DFT results

Task: estimate the MACE-MPA-0 (machine-learned potential) result for Ba2TiTaO6 in P4/mmm (-3% biaxial strain in the (110) plane).
Answer: strain energy per atom 25.36 meV atom⁻¹ and mean in-plane stress σ∥ (positive = tensile) -10.55 GPa